First-principles data

Within r2SCAN+rVV10, the reaction O-Zr(NMe2)3* + H2 → O-ZrH(NMe2)2* + HNMe2 (co-reactant's ligand exchange; following O-H* + Zr(NMe2)4 → O-Zr(NMe2)3* + HNMe2; the grafted Zr is bonded to one O and one OH of the surface) on hydroxylated α-cristobalite SiO₂(101) (single silanols, 4.9 OH/nm²) (simulation box cross-sectional area: 1.63 nm2) (remark: the starting surface has a lower form) is found to have a ZPE(TS) − ZPE(adsorbed reactants) of 0.08 eV, a zero-point energy of the transition state relative to that of the isolated reactants of 0.12 eV, a ZPE correction to E_ads (before reaction) of 0.04 eV and a ZPE contribution to ΔE_rxn (separated products relative to separated reactants) of 0.18 eV.